Simulation summary

| compound | system | theory | remark | result |
|---|---|---|---|---|
| pristine TiN(100) | Mo(CO)6 adsorbed on a full inhibitor layer of benzenethiol (bound by PhSH → C6H5S* + ½ H2; 2.8 per nm²), less one molecule per cell,, 1.78 nm² supercell | transition-state theory on r2SCAN+rVV10 | not checked against measurements; its electronic state is in doubt; with estimated vibrations | Arrhenius activation energy of molecular desorption (250 °C) 0.98 eV; log10 of the prefactor of molecular desorption in s⁻¹ (250 °C) 18.9; log10 of the rate constant of molecular desorption in s⁻¹ (150 °C) 7.2; log10 of the rate constant of molecular desorption in s⁻¹ (250 °C) 9.4; log10 of the rate constant of molecular desorption in s⁻¹ (350 °C) 10.9 |
| β-Si3N4(0001) with 6.0 Si-H and 6.0 NH per nm² | (cyclopentadienyl)tris(dimethylamido)hafnium adsorbed, 1.50 nm² cell | transition-state theory on optB88-vdW//r2SCAN+rVV10 | not checked against measurements | Arrhenius activation energy of molecular desorption (250 °C) 0.82 eV; log10 of the rate constant of molecular desorption in s⁻¹ (150 °C) 8.8; log10 of the rate constant of molecular desorption in s⁻¹ (250 °C) 10.7; log10 of the rate constant of molecular desorption in s⁻¹ (350 °C) 12.0; log10 of the rate constant of molecular desorption in s⁻¹ (450 °C) 12.9 |
| amorphous HfO2 with no terminating surface groups | tetrakis(dimethylamido)hafnium adsorbed on a full inhibitor layer of butanethiol (bound by BuSH → C4H9S* + H*; 0.8 per nm²), 1.19 nm² supercell | transition-state theory on r2SCAN+rVV10 | not checked against measurements; one patch of a glass that a learned potential made; with estimated vibrations | Arrhenius activation energy of molecular desorption (250 °C) 3.19 eV; log10 of the prefactor of molecular desorption in s⁻¹ (250 °C) 22.6; log10 of the rate constant of molecular desorption in s⁻¹ (150 °C) -15.4; log10 of the rate constant of molecular desorption in s⁻¹ (250 °C) -8.1; log10 of the rate constant of molecular desorption in s⁻¹ (350 °C) -3.2 |
| native oxide of molybdenum, modeled as amorphous MoO3 with 4.1 OH per nm² | bis(ethylcyclopentadienyl)ruthenium adsorbed on a full inhibitor layer of butanethiol (bound by BuSH + OH* → C4H9S* + H2O; 4.1 per nm²), less one molecule per cell,, 1.46 nm² supercell | transition-state theory on HSE06-D3(BJ)//r2SCAN+rVV10 | not checked against measurements; one patch of a glass that a learned potential made; with estimated vibrations | Arrhenius activation energy of molecular desorption (250 °C) 0.72 eV; log10 of the rate constant of molecular desorption in s⁻¹ (150 °C) 9.6; log10 of the rate constant of molecular desorption in s⁻¹ (250 °C) 11.3; log10 of the rate constant of molecular desorption in s⁻¹ (350 °C) 12.4 |
| clean tungsten (110) surface | tetrakis(dimethylamido)hafnium adsorbed on a full inhibitor layer of phenol (bound by phenol → C6H5O* + ½ H2; 2.7 per nm²), 1.48 nm² supercell | transition-state theory on rev-vdW-DF2//r2SCAN+rVV10 | not checked against measurements; with estimated vibrations | Arrhenius activation energy of molecular desorption (250 °C) 0.74 eV; log10 of the rate constant of molecular desorption in s⁻¹ (150 °C) 10.3; log10 of the rate constant of molecular desorption in s⁻¹ (250 °C) 12.0; log10 of the rate constant of molecular desorption in s⁻¹ (350 °C) 13.1 |
| clean copper (111) surface | RuO4 adsorbed on a full inhibitor layer of thiophene (bound by thiophene → C4H3S* + ½ H2; 4.7 per nm²), 1.48 nm² supercell | transition-state theory on r2SCAN+rVV10 | not checked against measurements; it binds more strongly between the inhibitors; the adsorbed precursor is ionized, so this holds only at about one per cell; with estimated vibrations | Arrhenius activation energy of molecular desorption (250 °C) 0.90 eV; log10 of the prefactor of molecular desorption in s⁻¹ (250 °C) 15.4; log10 of the rate constant of molecular desorption in s⁻¹ (150 °C) 4.7; log10 of the rate constant of molecular desorption in s⁻¹ (250 °C) 6.7; log10 of the rate constant of molecular desorption in s⁻¹ (350 °C) 8.1 |
| bare CoSi2(111), ending in a Si-Co-Si trilayer | HfCl4 adsorbed on a full inhibitor layer of butanethiol (bound by BuSH → C4H9S* + H*; 3.6 per nm²), less one molecule per cell,, 1.10 nm² cell | transition-state theory on rev-vdW-DF2//r2SCAN+rVV10 | not checked against measurements; with estimated vibrations | Arrhenius activation energy of molecular desorption (250 °C) 0.46 eV; log10 of the rate constant of molecular desorption in s⁻¹ (150 °C) 11.0; log10 of the rate constant of molecular desorption in s⁻¹ (250 °C) 12.1; log10 of the rate constant of molecular desorption in s⁻¹ (350 °C) 12.8 |
| ruthenium (0001) surface with an ordered (2×2) oxygen adlayer in hcp hollows at 1/4 monolayer coverage | MoO2Cl2 adsorbed on a full inhibitor layer of aniline (bound by aniline → C6H6N* + ½ H2; 4.0 per nm²), 1.76 nm² supercell | transition-state theory on optB88-vdW//r2SCAN+rVV10 | not checked against measurements; with estimated vibrations | Arrhenius activation energy of molecular desorption (400 °C) 0.62 eV; log10 of the rate constant of molecular desorption in s⁻¹ (250 °C) 10.4; log10 of the rate constant of molecular desorption in s⁻¹ (400 °C) 11.8; log10 of the rate constant of molecular desorption in s⁻¹ (550 °C) 12.6 |
| a-SiO2 slab with 4.1 surface OH per nm² | HfCl4 adsorbed on a full inhibitor layer of (dimethylamino)dimethyl(octyl)silane (bound by SiMe2(nOct)(NMe2) + H* → SiC10H23* + C2H7N; 2.8 per nm²), 1.45 nm² supercell | transition-state theory on rev-vdW-DF2//r2SCAN+rVV10 | not checked against measurements; one patch of a glass that a learned potential made; the slab has a lower form; with estimated vibrations | Arrhenius activation energy of molecular desorption (250 °C) 0.45 eV; log10 of the rate constant of molecular desorption in s⁻¹ (150 °C) 11.0; log10 of the rate constant of molecular desorption in s⁻¹ (250 °C) 12.1; log10 of the rate constant of molecular desorption in s⁻¹ (350 °C) 12.8 |
| bare Mo(110) | MoO2Cl2 adsorbed on a full inhibitor layer of phenylphosphonic acid (bound by PhPO3H2 → PC6H6O3* + ½ H2; 2.0 per nm²), 1.54 nm² cell | transition-state theory on r2SCAN+rVV10 | not checked against measurements; with estimated vibrations | Arrhenius activation energy of molecular desorption (400 °C) 2.50 eV; log10 of the prefactor of molecular desorption in s⁻¹ (400 °C) 18.2; log10 of the rate constant of molecular desorption in s⁻¹ (250 °C) -6.0; log10 of the rate constant of molecular desorption in s⁻¹ (400 °C) -0.6; log10 of the rate constant of molecular desorption in s⁻¹ (550 °C) 2.8 |
| amorphous WO3 with 4.1 OH per nm² (a model of tungsten's native oxide), carrying the product of O-H* + Mo(NtBu)2(NMe2)2 → O-Mo(NtBu)2(NMe2)* + HNMe2 | H2 adsorbed, 1.46 nm² supercell | transition-state theory on optB88-vdW//r2SCAN+rVV10 | not checked against measurements; one patch of a glass that a learned potential made; the precursor's own reaction is doubtful | Arrhenius activation energy of molecular desorption (250 °C) 0.04 eV; log10 of the rate constant of molecular desorption in s⁻¹ (150 °C) 12.6; log10 of the rate constant of molecular desorption in s⁻¹ (250 °C) 12.7; log10 of the rate constant of molecular desorption in s⁻¹ (350 °C) 12.8; log10 of the rate constant of molecular desorption in s⁻¹ (450 °C) 12.8 |
| (2×1)-reconstructed Si(100) with each dimer capped by one NH2 and one H (NH2 groups all on the same side of the row) | bis(cyclopentadienyl)ruthenium adsorbed, 1.18 nm² supercell | transition-state theory on HSE06-D3(BJ)//r2SCAN+rVV10 | not checked against measurements | Arrhenius activation energy of molecular desorption (250 °C) 0.61 eV; log10 of the rate constant of molecular desorption in s⁻¹ (150 °C) 9.2; log10 of the rate constant of molecular desorption in s⁻¹ (250 °C) 10.6; log10 of the rate constant of molecular desorption in s⁻¹ (350 °C) 11.6; log10 of the rate constant of molecular desorption in s⁻¹ (450 °C) 12.2 |
| a-Ta2O5 slab with 4.7 surface OH per nm² | dicarbonyl(methylcyclopentadienyl)(nitrosyl)molybdenum adsorbed, 1.27 nm² supercell | transition-state theory on ωB97M-V//r2SCAN+rVV10 | not checked against measurements; one patch of a glass that a learned potential made; the slab has a lower form | Arrhenius activation energy of molecular desorption (250 °C) 1.38 eV; log10 of the rate constant of molecular desorption in s⁻¹ (150 °C) 2.5; log10 of the rate constant of molecular desorption in s⁻¹ (250 °C) 5.7; log10 of the rate constant of molecular desorption in s⁻¹ (350 °C) 7.8; log10 of the rate constant of molecular desorption in s⁻¹ (450 °C) 9.3 |
| wurtzite-type CoO(0001) surface with a bridging OH coverage of 5.7 nm⁻² (model of the native oxide of Co) | bis(cyclopentadienyl)dimethylhafnium adsorbed, 1.40 nm² supercell | transition-state theory on rev-vdW-DF2//r2SCAN+rVV10 | not checked against measurements; this method nearly closes the oxide's gap | Arrhenius activation energy of molecular desorption (250 °C) 0.53 eV; log10 of the rate constant of molecular desorption in s⁻¹ (150 °C) 11.3; log10 of the rate constant of molecular desorption in s⁻¹ (250 °C) 12.5 |
| amorphous Al2O3 with 7.2 OH per nm² | bis(acetylacetonato)dioxomolybdenum adsorbed on a full inhibitor layer of aniline (bound by aniline + OH* → C6H6N* + H2O; 4.5 per nm²), less one molecule per cell,, 1.11 nm² cell | transition-state theory on rev-vdW-DF2//r2SCAN+rVV10 | not checked against measurements; crowded by its periodic images; one patch of a glass that a learned potential made; the slab has a lower form; with estimated vibrations | Arrhenius activation energy of molecular desorption (250 °C) 0.62 eV; log10 of the rate constant of molecular desorption in s⁻¹ (150 °C) 11.2; log10 of the rate constant of molecular desorption in s⁻¹ (250 °C) 12.6 |
| hydroxylated (-111) surface of monoclinic ZrO2, with 4.5 bridging OH groups per nm² | bis(acetylacetonato)dioxomolybdenum adsorbed, 1.33 nm² supercell | transition-state theory on rev-vdW-DF2//r2SCAN+rVV10 | not checked against measurements; includes a rearrangement of the surface | Arrhenius activation energy of molecular desorption (250 °C) 1.59 eV; log10 of the rate constant of molecular desorption in s⁻¹ (150 °C) 2.2; log10 of the rate constant of molecular desorption in s⁻¹ (250 °C) 5.8; log10 of the rate constant of molecular desorption in s⁻¹ (350 °C) 8.2; log10 of the rate constant of molecular desorption in s⁻¹ (450 °C) 10.0 |